DFT results

formula & symmetry & system & theory & remark & result \\
\hline
Co2Ti9N2I5 & P-4m2 & - & DFT (r2SCAN) & the magnetic order is undecided & magnetization M 0.36 Bohr magnetons per atom \\
KLuO2 & R-3m & - & hybrid DFT (HSE06) & - & static k value 13.2 \\
Sc13Ni4Ga3 & P42/nmc & - & DFT (r2SCAN) & - & minimum plasma frequency over all directions 0.64 eV; largest principal plasma frequency 0.97 eV; Fermi speed 1.05 10⁵ m/s; resistivity × mean free path (ρλ) 74.8 10⁻¹⁶ Ω m²; minimum ρλ over the transport axes 61.3 10⁻¹⁶ Ω m²; (ρλ)_max (worst axis) 134.3 10⁻¹⁶ Ω m² \\
Ba2Cu3O5 & Cmmm & - & Boltzmann equation in the hybrid HSE06 & without scattering by spins & ratio of maximum to minimum directional lattice thermal conductivity at 300 K from the Boltzmann transport equation with HSE06 2.14; lattice thermal conductivity along the least conductive direction at 300 K (BTE, HSE06) 3.15 W/mK; direction-averaged lattice thermal conductivity κ_lat at 300 K from the HSE06 phonon BTE 4.99 W/mK \\
Cd4Sb3As & Pc & - & r²SCAN+rVV10 & - & B0 52 GPa \\
Pr2Pt2O7 pyrochlore & - & temperature: 300 & hybrid DFT (HSE06) & - & HSE06 BTE lattice thermal conductivity κL in the best-conducting direction at 300 K 13.81 W/mK; average isotopically pure lattice thermal conductivity at 300 K (BTE, HSE06) 13.83 W/mK; four-phonon scattering rate normalized to the total rate for heat-carrying phonons at 300 K (BTE at the HSE06 level) 6.0 %; MFP below which phonons contribute 50% of κ_lat at 300 K (HSE06, BTE) 135.3 nm; 300 K lattice thermal conductivity (LTC) along a from the Peierls–Boltzmann equation using HSE06 13.81 W/mK; lattice thermal conductivity along the b axis at 300 K from the Boltzmann transport equation with HSE06 13.81 W/mK \\
Ca2TiSnSi2O10 & P-1 & - & hybrid DFT (HSE06) & without LO-TO splitting & highest-frequency Γ mode without LO–TO splitting 986 cm-1 \\
ordered Sr2MgW0.6Mo0.4O6 & I4/m & (112)-oriented surface & DFT (r2SCAN) & - & surface energy σ 1.29 J m⁻² \\